DFT results

With r2SCAN with semicore states, we obtain for an O atom (bonded to 2 In and 3 Zn at 2.08 to 2.33 Å) in a-InGaZnO$_4$ obtained at a quenching rate of 270 K ps⁻¹ (quenched structure 4, no defects) (remark: such values missed their lab check; a learned potential made the glass) a quadrupole coupling C_Q of ¹⁷O of 2.23 MHz.